R-3c Ga2O3(0001) on Fm-3m Pt(111) was studied in r²SCAN+rVV10 (remark: this method missed its lab check), where its electronic permittivity of the film along the normal equals 3.94.